At the HSE06 level, a substitutional tin impurity at the titanium site in anatase TiO2 (charge +1, spin 1/2, about C2v symmetry, nucleus: Sn with 6 O at 2.00 to 2.19 Å, part of the defect, 2.19 Å from the atom with the most spin) (remark: the isotropic part lacks core polarization) shows a smallest-magnitude principal value of the ¹¹⁹Sn hyperfine tensor of 119 MHz, an intermediate-magnitude principal value of the ¹¹⁹Sn hyperfine tensor of 121 MHz and a principal ¹¹⁹Sn hyperfine coupling constant of largest magnitude of 135 MHz.
According to HSE06, Al on Sn's site next to a vacancy of O in rutile SnO2 (space group P42/mnm) (charge +2, spin 1/2, about Cs symmetry, nucleus: Sn with 6 O at 2.04 to 2.08 Å, 4.63 Å from the atom with the most spin) (remark: the isotropic part lacks core polarization) has a smallest-magnitude principal value of the ¹¹⁹Sn hyperfine tensor of 12.9 MHz, an intermediate-magnitude principal value of the ¹¹⁹Sn hyperfine tensor of 12.9 MHz and a principal ¹¹⁹Sn hyperfine coupling constant of largest magnitude of 13.8 MHz.